scandium(III) selenide (Sc₂Se₃), sheet by r²SCAN → IP 6.66 eV
BSi₂As (I-42d) by MS2 (remark: doubtful: it includes the strain energy of another functional's geometry) → enthalpy of formation -0.07 eV atom⁻¹
Ta₂MoWN₂ (P2₁/m), 2 + 2 superlattice by mBEEF (remark: doubtful: it includes the strain energy of another functional's geometry) → enthalpy of formation -0.73 eV atom⁻¹
CoNiAlSi₂ (P2/c), 2 + 2 superlattice by SevenNet-l3i5 (machine-learned potential) → enthalpy of formation -0.53 eV atom⁻¹